{"formula": "breaking of the Si-N bond by OH⁻(aq) in SiN_x modeled as the cluster SiF3-NHSiH3", "case": "associative pathway, 2 additional explicit waters, etchant concentration 1 mol/L", "xc": "ωB97M-V/SMD//B3LYP-D4", "remark": "this method missed its lab check; ωB97M-V's Si-N barriers are far below those from measured etch rates", "activation free energy at 25 °C (largest rise from the reactants or any earlier minimum) [kJ/mol]": 63.8, "log10 of the Eyring rate constant per bond (s⁻¹) at 25 °C and 1 M etchant": 1.6}
{"formula": "cleavage of Si-O in Si(C6H5)(OH)2-OSiH3 by the HF/H3O⁺ pair in water, Si(C6H5)(OH)2-OSiH3 being a cluster model of either a low-k film or a silane monolayer", "case": "reactants plus 3 explicit H2O, preformed etchant complex conc. 1 M, associative mechanism", "xc": "PBE0-D3(BJ)/SMD//B3LYP-D4", "remark": "this method missed its lab check", "activation free energy at 25 °C (largest rise from the reactants or any earlier minimum) [kJ/mol]": 56.5, "base-10 logarithm of the per-bond Eyring rate in s⁻¹ at 25 °C and a pre-associated etchant concentration of 1 mol L⁻¹": 2.9}
{"formula": "reaction in which HF2⁻, accompanied by NH4⁺, splits the Si–N bond of the silicon nitride model fragment Si(NH2)(OH)2-NHSiH3 in an aqueous medium", "case": "reactants plus 3 explicit H2O, preformed etchant complex conc. 1 M, associative mechanism", "xc": "r²SCAN-D4/SMD//B3LYP-D4", "remark": "this method missed its lab check; probably overstates the barrier, as another protonated group would leave first; ωB97M-V's Si-N barriers are far below those from measured etch rates", "activation free energy at 25 °C (largest rise from the reactants or any earlier minimum) [kJ/mol]": 38.5, "base-10 logarithm of the per-bond Eyring rate in s⁻¹ at 25 °C and a pre-associated etchant concentration of 1 mol L⁻¹": 6.1}
{"formula": "attack of HF on Sn(CH3)(OH)2-OSn(OH)2CH3 (a cluster representing a tin-oxo resist) that breaks the Sn–O bond in water", "case": "plus 3 explicit H2O, etchant conc. 1 M, route beginning with attachment of the incoming group to the metal", "xc": "LC-ωPBE-D3(BJ)/SMD//B3LYP-D4", "remark": "this method missed its lab check; the metal has fewer neighbors than in many solids, so may react far more easily than its film; the metal may hold too few waters; ωB97M-V's barriers on metals are below measured ones; forms with a further bridge, which can be much lower, were left out", "activation free energy at 25 °C (largest rise from the reactants or any earlier minimum) [kJ/mol]": 26.2, "log10 of the Eyring rate constant per bond (s⁻¹) at 25 °C and 1 M etchant": 8.2}
{"formula": "the aqueous cleavage of the Ge-Ge bond of GeH2(OH)-GeH3 (a cluster model of germanium) by HF with H3O⁺", "case": "3 further explicit waters, etchant at 1 mol/L, its parts already together, direct path with no adduct", "xc": "PBE0-D3(BJ)/SMD//B3LYP-D4", "remark": "this method missed its lab check; ωB97M-V's barriers for Ge and SiGe are far above those from measured etch rates", "activation free energy at 25 °C (largest rise from the reactants or any earlier minimum) [kJ/mol]": 155.5, "base-10 logarithm of the per-bond Eyring rate in s⁻¹ at 25 °C and a pre-associated etchant concentration of 1 mol L⁻¹": -14.4}
{"formula": "Si-N bond scission by aqueous H3PO4 in Si(NH2)2(OH)-NHSiH3 (a model cluster for Si3N4)", "case": "1 explicit waters added, 1 mol/L etchant, associative (A) path, not the lowest-lying path found", "xc": "LC-ωPBE-D3(BJ)/SMD//B3LYP-D4", "remark": "this method missed its lab check; the vibrations don't confirm a saddle; ωB97M-V's Si-N barriers are far below those from measured etch rates", "activation free energy at 25 °C (largest rise from the reactants or any earlier minimum) [kJ/mol]": 33.1}
{"formula": "breaking of the Si-Si bond in SiH2-SiH2 by OH⁻ in water (amorphous silicon modeled as the ring SiH2(SiH2)4)", "case": "associative pathway, 3 additional explicit waters, etchant concentration 1 mol/L", "xc": "LC-ωPBE-D3(BJ)/SMD//B3LYP-D4", "remark": "this method missed its lab check", "activation free energy at 25 °C (largest rise from the reactants or any earlier minimum) [kJ/mol]": 68.8, "log10 of the Eyring rate constant per bond (s⁻¹) at 25 °C and 1 M etchant": 0.7}
{"formula": "aqueous oxidation of the Si-As bond of SiH2(OH)-AsH2 (a cluster model of arsenic-doped silicon) by H2O2 with HF", "case": "stepwise oxidation mechanism, with 3 additional explicit waters, etchant as a preformed complex at 1 M", "xc": "PBE0-D3(BJ)/SMD//B3LYP-D4", "remark": "this method missed its lab check", "activation free energy at 25 °C (largest rise from the reactants or any earlier minimum) [kJ/mol]": 70.2, "base-10 logarithm of the per-bond Eyring rate in s⁻¹ at 25 °C and a pre-associated etchant concentration of 1 mol L⁻¹": 0.5}
{"formula": "Si–N bond cleavage in the silicon nitride cluster model Si(OH)F2-NHSiH3 by HF with H3PO4 in aqueous solution", "case": "associative alternative to the most favorable pathway found, 1 M etchant as a preformed complex, 3 added explicit waters", "xc": "LC-ωPBE-D3(BJ)/SMD//B3LYP-D4", "remark": "this method missed its lab check; rough, as a constrained structure stands in for a saddle; ωB97M-V's Si-N barriers are far below those from measured etch rates", "activation free energy at 25 °C (largest rise from the reactants or any earlier minimum) [kJ/mol]": 49.6}
{"formula": "aqueous cleavage of the Ge-O bond of Ge(GeH3)2(OH)-OGeH3 (a cluster model of germanium's native oxide) by F⁻", "case": "associative pathway, 3 additional explicit waters, etchant concentration 1 mol/L", "xc": "r²SCAN-D4/SMD//B3LYP-D4", "remark": "this method missed its lab check", "activation free energy at 25 °C (largest rise from the reactants or any earlier minimum) [kJ/mol]": 65.3, "log10 of the Eyring rate constant per bond (s⁻¹) at 25 °C and 1 M etchant": 1.4}
{"formula": "Si–C bond cleavage in the low-k organosilicate cluster model Si(OH)F2–CH3 by two HF molecules in aqueous solution", "case": "associative alternative to the most favorable pathway found, 1 M etchant as a preformed complex, 3 added explicit waters", "xc": "DLPNO-CCSD(T)/CBS//B3LYP-D4 plus ωB97M-V/SMD solvation", "remark": "this method missed its lab check", "activation free energy at 25 °C (largest rise from the reactants or any earlier minimum) [kJ/mol]": 157.4}
{"formula": "aqueous-phase hydrolysis of the Ti-O linkage by water in the Ti(OH)2F-OTi(OH)3 cluster representing TiO2", "case": "hydrolysis in pure H₂O, 3 explicit waters in addition to the reactants", "xc": "LC-ωPBE-D3(BJ)/SMD//B3LYP-D4", "remark": "this method missed its lab check; the metal has fewer neighbors than in many solids, so may react far more easily than its film; the metal may hold too few waters; ωB97M-V's barriers on metals are below measured ones; forms with a further bridge, which can be much lower, were left out", "activation free energy at 25 °C (largest rise from the reactants or any earlier minimum) [kJ/mol]": 34.4, "log10(k_Eyring/s⁻¹) per bond at 25 °C in pure water": 6.8}
{"formula": "aqueous cleavage of the Ge-O bond of Ge(GeH3)(OH)2-OGeH3 (a cluster model of germanium's native oxide) by acid hydrolysis with H3O⁺", "case": "associative pathway, 3 additional explicit waters, etchant concentration 1 mol/L", "xc": "ωB97M-V/SMD//B3LYP-D4", "remark": "this method missed its lab check; probably too high, as the hydronium must stay beside the bond", "activation free energy at 25 °C (largest rise from the reactants or any earlier minimum) [kJ/mol]": 41.6, "log10 of the Eyring rate constant per bond (s⁻¹) at 25 °C and 1 M etchant": 5.5, "log k2 (Eyring, per bond, k2 in M⁻¹ s⁻¹, 25 °C, infinite dilution)": 5.5}
{"formula": "Si-O cleavage by aqueous H2F3⁻ etchant in a Si(OH)3-OB(OH)2 cluster model of BSG (borosilicate glass)", "case": "associative pathway, 3 additional explicit waters, etchant concentration 1 mol/L", "xc": "r²SCAN-D4/SMD//B3LYP-D4", "remark": "this method missed its lab check", "activation free energy at 25 °C (largest rise from the reactants or any earlier minimum) [kJ/mol]": 39.4, "log10 of the Eyring rate constant per bond (s⁻¹) at 25 °C and 1 M etchant": 5.9}
{"formula": "breaking of the Si-O bond of Si(OH)3-OH by acid hydrolysis with H3O⁺ as the aqueous etchant", "case": "associative pathway, 6 additional explicit waters, etchant concentration 1 mol/L", "xc": "r²SCAN-D4/SMD//B3LYP-D4", "remark": "this method missed its lab check; probably too high, as the hydronium must stay beside the bond", "activation free energy at 25 °C (largest rise from the reactants or any earlier minimum) [kJ/mol]": 58.3, "log10 of the Eyring rate constant per bond (s⁻¹) at 25 °C and 1 M etchant": 2.6}
{"formula": "silicon nitride wet-etch step in which two HF molecules cleave the Si-N bond of the model cluster Si(NH2)(OH)2-NHSiH3 in water", "case": "reactants plus 3 explicit H2O, preformed etchant complex conc. 1 M, associative mechanism", "xc": "ωB97M-V/SMD//B3LYP-D4", "remark": "this method missed its lab check; probably overstates the barrier, as another protonated group would leave first; ωB97M-V's Si-N barriers are far below those from measured etch rates", "activation free energy at 25 °C (largest rise from the reactants or any earlier minimum) [kJ/mol]": 29.6, "base-10 logarithm of the per-bond Eyring rate in s⁻¹ at 25 °C and a pre-associated etchant concentration of 1 mol L⁻¹": 7.6}